First-principles data

## non-crystalline Si₃N₄ with 4.3 surface NH₂ and 4.3 surface NH per square nanometer, reaction N-H* + HfCp2Cl2 → N-Hf(C5H5)2Cl* + HCl (HfCp2Cl2 = dichlorobis(cyclopentadienyl)hafnium) at a full inhibitor layer of acetic acid (bound by AcOH + NH2* → C2H3O2* + NH3; 4.3 per nm²), surface cell area 1.16 nm²
rev-vdW-DF2//r2SCAN+rVV10 results
remark: not checked against measurements; a higher saddle may lie on the way; a spectator ligand has slipped on or left its metal; its edge-sharing tetrahedra may be unusually reactive; one patch of a glass that a learned potential made; the slab has a lower form
transition-state energy referenced to the reactants at infinite separation: 2.93 eV
ETS − EIS, with the adsorbed state as initial state (IS): 3.71 eV
transition-state energy difference between the inhibited and uninhibited surfaces (inhibited − uninhibited, each at its best site): 2.87 eV

## amorphous SiO₂ with 4.1×10¹⁴ OH/cm², reaction [C4H9O3P]H* + Mo(NtBu)2(NMe2)2 → [C4H9O3P]Mo(NtBu)2(NMe2)* + HNMe2 (Mo(NtBu)2(NMe2)2 = bis(tert-butylimido)bis(dimethylamido)molybdenum) at a full inhibitor layer of butylphosphonic acid (bound by BuPO3H2 + OH* → PC4H10O3* + H2O; 3.4 per nm²), surface cell area 1.45 nm²
rev-vdW-DF2//r2SCAN+rVV10 results
remark: not checked against measurements; from a constrained structure, not a true saddle; one patch of a glass that a learned potential made; the slab has a lower form
transition-state energy referenced to the reactants at infinite separation: -0.86 eV

## amorphous HfO2 with 6.7 OH per nm², reaction Hf(NMe2)4 → HfC8H24N4(H)* (in which the surface's O-H bond parts, with what it took from the surface in brackets; Hf(NMe2)4 = tetrakis(dimethylamido)hafnium) at a full inhibitor layer of methoxytrimethylsilane (bound by SiMe3(OMe) + H* → SiC3H9* + CH4O; 2.5 per nm²), less one molecule per cell,, 1.19 nm² cell
r2SCAN+rVV10 results
remark: not checked against measurements; from a constrained structure, not a true saddle; one patch of a glass that a learned potential made
transition-state energy referenced to the reactants at infinite separation: -0.76 eV
ETS − EIS, with the adsorbed state as initial state (IS): 0.25 eV
transition-state energy difference between the inhibited and uninhibited surfaces (inhibited − uninhibited, each at its best site): 1.69 eV

## bare W(110), reaction Mo(NMe2)4 → C8H23MoN4* + H* (by C-H scission; Mo(NMe2)4 = tetrakis(dimethylamido)molybdenum) at a full inhibitor layer of butanethiol (bound by BuSH → C4H9* + S* + ½ H2; 2.7 per nm²), less one molecule per cell,, 1.48 nm² cell
r2SCAN+rVV10 results
remark: not checked against measurements; an unconfirmed saddle
transition-state energy referenced to the reactants at infinite separation: -0.49 eV
ETS − EIS, with the adsorbed state as initial state (IS): 0.69 eV
transition-state energy difference between the inhibited and uninhibited surfaces (inhibited − uninhibited, each at its best site): 3.90 eV

## Mo(110) (clean surface), reaction Mo(C6H6)2 → C12H11Mo* + H* (by C-H scission) at a full inhibitor layer of acetic acid (bound by AcOH → C2H3O* + O* + ½ H2; 3.9 per nm²), less one molecule per cell,, surface cell area 1.54 nm²
rev-vdW-DF2//r2SCAN+rVV10 results
remark: not checked against measurements; a spectator ligand has slipped on or left its metal; a structure isn't fully relaxed; an unconfirmed saddle; the inhibitors move aside, over an unknown barrier
transition-state energy referenced to the reactants at infinite separation: -0.86 eV
transition-state energy difference between the inhibited and uninhibited surfaces (inhibited − uninhibited, each at its best site): 2.07 eV

## bare TiN(100), reaction [C5H9O2]* + Ru(EtCp)2 → EtCp* + [C5H9O2]Ru(EtCp)* (Ru(EtCp)2 = bis(ethylcyclopentadienyl)ruthenium) at a full inhibitor layer of pivalic acid (bound by tBuCOOH → C5H9O2* + ½ H2; 3.9 per nm²), less one molecule per cell,, 1.78 nm² cell
r2SCAN+rVV10 results
remark: not checked against measurements; a lower path may exist; a structure isn't fully relaxed; from a constrained structure, not a true saddle
transition-state energy referenced to the reactants at infinite separation: 6.71 eV

## Ru(0001) (clean surface), reaction [C3H7O]* + HfCp(NMe2)3 → NMe2* + [C3H7O]Hf(C5H5)(NMe2)2 (HfCp(NMe2)3 = (cyclopentadienyl)tris(dimethylamido)hafnium) at a full inhibitor layer of isopropanol (bound by iPrOH → C3H7O* + ½ H2; 3.8 per nm²), surface cell area 1.57 nm²
rev-vdW-DF2//r2SCAN+rVV10 results
remark: not checked against measurements; an unconfirmed saddle
transition-state energy referenced to the reactants at infinite separation: 1.34 eV
ETS − EIS, with the adsorbed state as initial state (IS): 1.88 eV

## amorphous TiO₂ with 4.1×10¹⁴ OH/cm², reaction O-H* + MoO2Cl2 → O-MoO2Cl* + HCl at a full inhibitor layer of aniline (bound by aniline + OH* → C6H6N* + H2O; 2.7 per nm²), surface cell area 1.46 nm²
r2SCAN+rVV10 results
remark: not checked against measurements; one patch of a glass that a learned potential made
transition-state energy referenced to the reactants at infinite separation: -0.92 eV
ETS − EIS, with the adsorbed state as initial state (IS): 0.55 eV
transition-state energy difference between the inhibited and uninhibited surfaces (inhibited − uninhibited, each at its best site): -0.05 eV
reaction energy from the separated reactants to the adsorbed products: -1.03 eV
energy of the separated products relative to the separated reactants: -0.48 eV

## amorphous Al₂O₃ with 7.2×10¹⁴ OH/cm², reaction O-H* + MoO2Cl2 → O-MoO2Cl* + HCl at a full inhibitor layer of hexamethyldisilazane (bound by SiMe3(NHSiMe3) + H* → SiC3H9* + SiC3H11N; 2.7 per nm²), surface cell area 1.11 nm²
HSE06-D3(BJ)//r2SCAN+rVV10 results
remark: not checked against measurements; from a constrained structure, not a true saddle; one patch of a glass that a learned potential made; the products lie above the transition state; the slab has a lower form
transition-state energy referenced to the reactants at infinite separation: -0.20 eV

## Cu(111) (clean surface), reaction [C2H5S]* + Hf(NMe2)4 → NMe2* + [C2H5S]Hf(NMe2)3 (Hf(NMe2)4 = tetrakis(dimethylamido)hafnium) at a full inhibitor layer of ethanethiol (bound by EtSH → C2H5S* + ½ H2; 6.1 per nm²), less one molecule per cell,, surface cell area 1.48 nm²
r2SCAN+rVV10 results
remark: not checked against measurements; from a constrained structure, not a true saddle
transition-state energy referenced to the reactants at infinite separation: 1.05 eV
ETS − EIS, with the adsorbed state as initial state (IS): 1.83 eV